crystal; space group; functional; permittivity at 633 nm (ε1); permittivity at 633 nm (ε2)
V2FeCoIr2Al2; P-4m2; r2SCAN meta-GGA; 11; 20
BaPtAgSn2; P4/nmm; r2SCAN meta-GGA; -6.9; 14
trigonal SnInPd4La2; P-3m1, #164; r2SCAN meta-GGA; -3.5; 6.3
orthorhombic AuCu2La; Cmcm, #63; r2SCAN meta-GGA; -6.1; 15
cubic Zn13Na; Fm-3c, #226; r2SCAN meta-GGA; -18; 39
BaZnGe; P63/mmc; r2SCAN meta-GGA; -0.62; 14
hexagonal Ga2TiZr6; P-62m, #189; r2SCAN meta-GGA; -2.8; 23
Y2PdZn3Ga4; P-4m2; r2SCAN meta-GGA; -4.0; 22
CaRuGa4; Pmma; r2SCAN meta-GGA; 5.9; 20
monoclinic BiPtMg3; P21/m, #11; r2SCAN meta-GGA; 6.6; 25
orthorhombic Ga3Ir2Ca; Cmcm, #63; r2SCAN meta-GGA; -6.2; 12
hexagonal Zr6Ge2B; P-62m, #189; r2SCAN meta-GGA; -3.6; 26
rhombohedral HfInS2; R-3m, #166; r2SCAN meta-GGA; 0.62; 2.2
rhombohedral BiCu4P10; R3m, #160; r2SCAN meta-GGA; 11; 11
Co5Al4Si; P4/mmm; r2SCAN meta-GGA; 2.9; 14
CaZrRh; P4/nmm; r2SCAN meta-GGA; -1.8; 12
trigonal LaCaN; P3m1, #156; r2SCAN+rVV10; -0.05; 5.6
Y4GaSbTe2; P2/m; r2SCAN+rVV10; 4.2; 8.2
cubic SnCuPdNi; F-43m, #216; r2SCAN meta-GGA; -3.3; 11
orthorhombic CuMg4La; Pmma, #51; r2SCAN meta-GGA; -13; 20
orthorhombic MoTa3; Pmma, #51; r2SCAN meta-GGA; -2.3; 16
tetragonal PtCoSc2C; P4/mmm, #123; r2SCAN meta-GGA; -1.2; 16
cubic Bi4Ca12N3Se; Im-3m, #229; r2SCAN+rVV10; 11; 1.8
rhombohedral Sn2Cu4S5; R-3m, #166; r2SCAN meta-GGA; 10; 6.8
hexagonal AgYGe; P-62m, #189; r2SCAN meta-GGA; 8.7; 18
orthorhombic LaCa2Ge4; Immm, #71; r2SCAN meta-GGA; 4.8; 8.3
Ti2PtN; Cmcm; r2SCAN meta-GGA; 3.9; 24
CaPdBi; Pnma; r2SCAN meta-GGA; 6.7; 9.2
tetragonal In5AgHf4; P4/mmm, #123; r2SCAN meta-GGA; 4.0; 22
cubic TeSe; Fm-3m, #225; r2SCAN+rVV10; -36; 2.8
KV3Sb5; P6/mmm; r2SCAN+rVV10; 7.8; 13
Cu2Al3; R-3m; r2SCAN meta-GGA; -21; 27